{"compound": "In2AlN3", "space_group": "P3m1", "system": "-1% (0001) biaxial strain", "method": "PBEsol+D3", "hole effective mass mh* harmonically averaged over directions [m0]": 0.234, "strain-induced change in total energy [meV per atom]": 2.338, "average in-plane stress (σxx + σyy)/2 (tensile > 0) [GPa]": -2.776}
{"compound": "TiSnS4", "system": "sheet, +2% biaxial strain in its plane", "method": "PBE", "remark": "doubtful: the gap is so narrow that the bands may be inverted", "hole effective mass mh* harmonically averaged over directions [m0]": 0.321}
{"compound": "Hf2As2S", "space_group": "P-3m1", "method": "r2SCAN", "computed minimum direct energy gap [eV]": 1.318}
{"compound": "ordered MoSe1.75Te0.25", "space_group": "Cm", "system": "uniaxial strain ∥ [001]: -1%", "method": "r²SCAN+D3(BJ)", "remark": "doubtful", "electron effective mass m* [m0]": 0.59}
{"compound": "CsSrCl3", "space_group": "Cm", "system": "+1.5% [100] uniaxial strain, lateral dimensions fixed", "method": "PBEsol", "remark": "doubtful", "hole effective mass mh* harmonically averaged over directions [m0]": 2.556}
{"compound": "Al2TaVO8", "space_group": "P2", "method": "r2SCAN", "V/N [Å3/atom]": 9.6}
{"compound": "La2NCl3", "space_group": "Ibam", "system": "+0.5% (001) biaxial strain", "method": "PBEsol", "strain-induced change in total energy [meV per atom]": 0.274, "average in-plane stress (σxx + σyy)/2 (tensile > 0) [GPa]": 0.462}
{"compound": "InBAl2P4", "space_group": "Pm", "method": "r2SCAN", "computed energy band gap [eV]": 0.98}
{"compound": "InGa2P2As", "space_group": "P3m1", "method": "PBEsol", "E_form [eV atom⁻¹]": -0.29}
{"compound": "PdPtGeSi", "space_group": "Pm", "method": "SCAN", "DOS within ~0.2 eV of EF [states/eV per atom]": 0.239}
{"compound": "1T-VTe2", "space_group": "P-3m1", "method": "HSE06", "net magnetization [Bohr magnetons per atom]": 0.52}
{"compound": "Cd3GaN", "space_group": "Pm-3m", "method": "PBE", "bulk elastic modulus [GPa]": 61}